DFT results

TiOBrF (Cmcm) | r2SCAN+rVV10 | ΔE$_{f}$: -2.84 eV/atom